First-principles data

Compound, Case, Functional, Remark, Result
formation of the [Sn(HPO₄)(OH)₃(H₂O)₂]⁻ anion by H⁺ release from aqueous [Sn(H₂PO₄)(OH)₃(H₂O)₂], "ligand, in any protonation state: phosphate", ωB97M-V/SMD//B3LYP-D4 with no outer waters and a literature proton hydration energy, this method missed its lab check; the method's mean absolute error on like measurements is 4.1 log units, "dissociation constant (pKa, 25 °C) 0.3; standard molar Gibbs energy of reaction at 25 °C 1.7 kJ/mol"
formation of the [Ag(C₅H₇O₂)(OH)]⁻ anion by H⁺ release from aqueous [Ag(C₅H₇O₂)(H₂O)], "ligand, in any protonation state: acetylacetonate", ωB97M-V/C-PCM//B3LYP-D4 with no outer waters and a literature proton hydration energy, the same calculation in ωB97M-V/SMD missed its lab check, "dissociation constant (pKa, 25 °C) 11.4"
reaction [Ag(C₂H₈N₂)(H₂O)₂]⁺ ⇌ [Ag(C₂H₈N₂)(OH)] + H₂O + H⁺ in aqueous solution, "ligand, in any protonation state: ethylenediamine", r²SCAN-D4/SMD//B3LYP-D4 with no outer waters and a literature proton hydration energy, the same calculation in ωB97M-V/SMD missed its lab check; the method's mean absolute error on like measurements is 4.0 log units, "dissociation constant (pKa, 25 °C) 11.1"
reaction [Y(C₂O₄)(H₂O)₇]⁺ ⇌ [Y(C₂O₄)(OH)(H₂O)₅] + H₂O + H⁺ in aqueous solution, "ligand, in any protonation state: oxalate", PBE0-D3(BJ)/SMD//B3LYP-D4 with no outer waters and a literature proton hydration energy, the same calculation in ωB97M-V/SMD missed its lab check; the method's mean absolute error on like measurements is 4.1 log units, "dissociation constant (pKa, 25 °C) 7.4"
aqueous dissociation ([Co(C₃H₄N₂)₂(H₂O)₄]^2+ = [Co(C₃H₄N₂)₂(OH)(H₂O)₂]^+ + H₂O + H^+), "ligand, in any protonation state: imidazole", PBE0-D3(BJ)/SMD//B3LYP-D4 with no outer waters and a literature proton hydration energy, the same calculation in ωB97M-V/SMD missed its lab check; the method's mean absolute error on like measurements is 4.1 log units, "dissociation constant (pKa, 25 °C) 11.2"
formation of the [Pd(C₂O₄)(OH)(H₂O)]⁻ anion by H⁺ release from aqueous [Pd(C₂O₄)(H₂O)₂], "ligand, in any protonation state: oxalate", r²SCAN-D4/SMD//B3LYP-D4 with no outer waters and a literature proton hydration energy, the same calculation in ωB97M-V/SMD missed its lab check; the method's mean absolute error on like measurements is 4.0 log units, "dissociation constant (pKa, 25 °C) 5.1"
the aqueous equilibrium [Au(C3H4N2)(H2O)]⁺ ⇌ [Au(C3H4N2)(OH)] + H⁺, "ligand, in any protonation state: imidazole", ωB97M-V/SMD//B3LYP-D4 with no outer waters and a literature proton hydration energy, this method missed its lab check; the method's mean absolute error on like measurements is 4.1 log units, "dissociation constant (pKa, 25 °C) 2.8; standard molar Gibbs energy of reaction at 25 °C 16.2 kJ/mol"
the aqueous equilibrium [Pt(HSO4)(H2O)3]⁺ ⇌ [Pt(SO4)(H2O)3] + H⁺, "ligand, in any protonation state: sulfate", ωB97M-V/SMD//B3LYP-D4 with 12 explicit outer waters plus a DLPNO-CCSD(T) correction found without them, the same calculation in ωB97M-V/SMD missed its lab check; the method's mean absolute error on like measurements is 1.9 log units, "dissociation constant (pKa, 25 °C) -4.9"
"dissociation of [Hg(C₅H₇O₂)(H₂O)₃]⁺ into [Hg(C₅H₇O₂)(OH)], 2 H₂O and H⁺ in aqueous solution", "ligand, in any protonation state: acetylacetonate", PBE0-D3(BJ)/SMD//B3LYP-D4 with no outer waters and a literature proton hydration energy, the same calculation in ωB97M-V/SMD missed its lab check; the method's mean absolute error on like measurements is 4.1 log units, "dissociation constant (pKa, 25 °C) -1.5"
the aqueous equilibrium [RhCl(H2O)5]²⁺ ⇌ [RhCl(OH)(H2O)4]⁺ + H⁺, -, ωB97M-V/C-PCM//B3LYP-D4 with no outer waters and a literature proton hydration energy, the same calculation in ωB97M-V/SMD missed its lab check, "dissociation constant (pKa, 25 °C) -6.9"
formation of the [Ge(C₃H₂O₄)₂(OH)(H₂O)]⁻ anion by H⁺ release from aqueous [Ge(C₃H₂O₄)₂(H₂O)₂], "ligand, in any protonation state: malonate", PBE0-D3(BJ)/SMD//B3LYP-D4 with 12 explicit outer waters, the same calculation in ωB97M-V/SMD missed its lab check; the method's mean absolute error on like measurements is 2.2 log units, "dissociation constant (pKa, 25 °C) -0.3"
aqueous equilibrium [Ce(C2HO4)(H2O)8]³⁺ ⇌ [Ce(C2O4)(H2O)6]²⁺ + 2 H2O + H⁺, "ligand, in any protonation state: oxalate", r²SCAN-D4/SMD//B3LYP-D4 with no outer waters and a literature proton hydration energy, the same calculation in ωB97M-V/SMD missed its lab check; the method's mean absolute error on like measurements is 4.0 log units, "dissociation constant (pKa, 25 °C) -12.5"
the aqueous equilibrium [Cd(C4H5O6)(H2O)6]⁺ ⇌ [Cd(C4H4O6)(H2O)5] + H2O + H⁺, "ligand, in any protonation state: L-tartrate", PBE0-D3(BJ)/SMD//B3LYP-D4 with 12 explicit outer waters, the same calculation in ωB97M-V/SMD missed its lab check; the method's mean absolute error on like measurements is 2.2 log units, "dissociation constant (pKa, 25 °C) 0.9"
[Pt(C₂H₈N₂)(H₂O)₂]²⁺(aq) ⇌ [Pt(C₂H₈N₂)(OH)(H₂O)]⁺(aq) + H⁺(aq), "ligand, in any protonation state: ethylenediamine", PBE0-D3(BJ)/SMD//B3LYP-D4 with 12 explicit outer waters, the same calculation in ωB97M-V/SMD missed its lab check; the method's mean absolute error on like measurements is 2.2 log units, "dissociation constant (pKa, 25 °C) 4.0"
the aqueous equilibrium [Co(C3H4N2)2(H2O)4]²⁺ ⇌ [Co(C3H4N2)2(OH)(H2O)3]⁺ + H⁺, "ligand, in any protonation state: pyrazole", r²SCAN-D4/SMD//B3LYP-D4 with 12 explicit outer waters, the same calculation in ωB97M-V/SMD missed its lab check; the method's mean absolute error on like measurements is 2.6 log units, "dissociation constant (pKa, 25 °C) 7.3"
H⁺ dissociation from aqueous [Au(C₃H₃O₄)(OH)]⁻ to form [Au(C₃H₂O₄)(OH)]²⁻, "ligand, in any protonation state: malonate", r²SCAN-D4/SMD//B3LYP-D4 with no outer waters and a literature proton hydration energy, the same calculation in ωB97M-V/SMD missed its lab check; the method's mean absolute error on like measurements is 4.0 log units, "dissociation constant (pKa, 25 °C) 9.9"
[Bi(CH₃N₅)(OH)(H₂O)₄]²⁺(aq) ⇌ [Bi(CH₃N₅)(OH)₂(H₂O)₃]⁺(aq) + H⁺(aq), "ligand, in any protonation state: 5-aminotetrazolate", ωB97M-V/SMD//B3LYP-D4 with 12 explicit outer waters, this method missed its lab check; the method's mean absolute error on like measurements is 1.6 log units, "dissociation constant (pKa, 25 °C) 1.5; standard molar Gibbs energy of reaction at 25 °C 8.6 kJ/mol"
the aqueous equilibrium [Y(C2H7O7P2)(H2O)6]²⁺ ⇌ [Y(C2H6O7P2)(H2O)6]⁺ + H⁺, "ligand, in any protonation state: 1-hydroxyethane-1,1-diphosphonate", PBE0-D3(BJ)/SMD//B3LYP-D4 with 12 explicit outer waters, the same calculation in ωB97M-V/SMD missed its lab check; the method's mean absolute error on like measurements is 2.2 log units, "dissociation constant (pKa, 25 °C) -3.5"
the aqueous equilibrium [Mn(HSO4)(H2O)5]⁺ ⇌ [Mn(SO4)(H2O)5] + H⁺, "ligand, in any protonation state: sulfate", LC-ωPBE-D3(BJ)/SMD//B3LYP-D4 with no outer waters and a literature proton hydration energy, the same calculation in ωB97M-V/SMD missed its lab check; the method's mean absolute error on like measurements is 4.1 log units, "dissociation constant (pKa, 25 °C) -0.6"
conversion of [FeCl₃(H₂O)₃] to [FeCl₃(OH)(H₂O)]⁻ in water by H⁺ dissociation coupled with H₂O elimination, -, LC-ωPBE-D3(BJ)/SMD//B3LYP-D4 with no outer waters and a literature proton hydration energy, the same calculation in ωB97M-V/SMD missed its lab check; the method's mean absolute error on like measurements is 4.1 log units, "dissociation constant (pKa, 25 °C) 2.0"
H⁺ dissociation from aqueous [Ru(C₃H₂O₄)₂(H₂O)₂]⁻ to form [Ru(C₃H₂O₄)₂(OH)(H₂O)]²⁻, "ligand, in any protonation state: malonate", ωB97M-V/SMD//B3LYP-D4 with no outer waters and a literature proton hydration energy, this method missed its lab check; the method's mean absolute error on like measurements is 4.1 log units, "dissociation constant (pKa, 25 °C) 4.7; standard molar Gibbs energy of reaction at 25 °C 26.7 kJ/mol"
reaction [Sn(C₂HO₄)(H₂O)₃]⁺ ⇌ [Sn(C₂O₄)(H₂O)₂] + H₂O + H⁺ in aqueous solution, "ligand, in any protonation state: oxalate", PBE0-D3(BJ)/SMD//B3LYP-D4 with no outer waters and a literature proton hydration energy, the same calculation in ωB97M-V/SMD missed its lab check; the method's mean absolute error on like measurements is 4.1 log units, "dissociation constant (pKa, 25 °C) -4.6"
reaction of [Ge(H₃SiO₄)₂(OH)₂] with H₂O in water to give [Ge(H₃SiO₄)₂(OH)₃]⁻ and H⁺, "ligand, in any protonation state: silicate", DLPNO-CCSD(T)/CBS//B3LYP-D4 plus ωB97M-V/SMD solvation with no outer waters and a literature proton hydration energy, the same calculation in ωB97M-V/SMD missed its lab check; the method's mean absolute error on like measurements is 4.4 log units, "dissociation constant (pKa, 25 °C) 10.2"
aqueous dissociation ([Ce(C₄H₄O₆)(H₂O)₆]^2+ = [Ce(C₄H₄O₆)(OH)(H₂O)₄]^+ + H₂O + H^+), "ligand, in any protonation state: L-tartrate", PBE0-D3(BJ)/SMD//B3LYP-D4 with 12 explicit outer waters, the same calculation in ωB97M-V/SMD missed its lab check; the method's mean absolute error on like measurements is 2.2 log units, "dissociation constant (pKa, 25 °C) -0.1"